DFT-r2SCAN predicts that Ca2Pd3Si2 (space group C2/m) has a closest Pd–Si contact distance of 2.40 Å and a closest Ca–Si contact distance of 3.00 Å. DFT-r2SCAN gives EuZn2Sn2 (space group P2_1/m, monoclinic) a closest Zn–Sn contact distance of 2.59 Å and a closest Eu–Zn contact distance of 3.41 Å. DFT-r2SCAN gives V6GaAs (space group Pm-3) a NN V–V separation of 2.34 Å, a closest V–As contact distance of 2.64 Å and a closest V–Ga contact distance of 2.65 Å. DFT-r2SCAN predicts that Zr2IrGe2 (space group C2/m, monoclinic) has a closest Ir–Ge contact distance of 2.46 Å and a closest Zr–Ge contact distance of 2.78 Å. DFT-r2SCAN gives Sr3Ca7Pt4 (space group C2/m) a closest Ca–Pt contact distance of 2.88 Å and a closest Sr–Pt contact distance of 3.26 Å. DFT-r2SCAN predicts that La2Sn (space group I4/mmm, tetragonal) has a NN La–La separation of 3.11 Å and a closest La–Sn contact distance of 3.42 Å. DFT-r2SCAN predicts that PdIn4Ga (space group I4_1/amd, tetragonal) has a closest Pd–In contact distance of 2.79 Å and a closest In–Ga contact distance of 2.86 Å. DFT-r2SCAN predicts that Mg2HfRh5B2 (space group P4/mbm, tetragonal) has a closest Rh–B contact distance of 2.16 Å, a closest Hf–Rh contact distance of 2.68 Å and a closest Mg–B contact distance of 2.72 Å. r2SCAN+U gives CsSrMoF6 (space group Imma, orthorhombic) a closest Mo–F contact distance of 2.05 Å, a closest Sr–F contact distance of 2.37 Å and a closest Cs–F contact distance of 3.09 Å. DFT-r2SCAN gives Cu2Cr3TiSe8 (space group R-3m) a closest Cu–Se contact distance of 2.36 Å, a closest Cr–Se contact distance of 2.53 Å and a closest Ti–Se contact distance of 2.56 Å. r2SCAN+U predicts that Mn2HfTiO6 (space group R3, rhombohedral) has a closest Ti–O contact distance of 1.90 Å, a closest Hf–O contact distance of 2.01 Å and a closest Mn–O contact distance of 2.10 Å. DFT-r2SCAN gives Ca2Pt3Au4 (space group Fmmm, orthorhombic) a NN Pt–Pt separation of 2.67 Å, a NN Au–Au separation of 2.70 Å and a closest Ca–Au contact distance of 3.12 Å.